Computed values

formula  case  functional  remark  thermodynamic threshold (T = 0 K) [eV]
the gas-phase dissociative ionization e⁻ + Mo(PhEt)(CO)3 → Mo(CO)3 + PhEt⁺ + 2 e⁻  PhEt: ethylbenzene  r2SCAN-D4//ωB97X-D3(BJ)  not checked against measurements  11.07
the gas-phase dissociative ionization e⁻ + PtHMe3 → PtHMe2 + CH3⁺ + 2 e⁻  -  B2GP-PLYP-D3(BJ)//ωB97X-D3(BJ)  not checked against measurements  11.65
the gas-phase dissociative electron attachment e⁻ + SnCl4(OH2) → SnCl4⁻ + H2O  -  ωB97M-V//ωB97X-D3(BJ)  not checked against measurements  -2.15
e + C$_{3}$F$_{3}$ → C$_{2}$F + CF$_{2}$+ + 2e (dissociative ionization, gas phase)  parent molecule: trifluoropropargyl radical  PBE0-D3(BJ)//ωB97X-D3(BJ)  not checked against measurements  15.58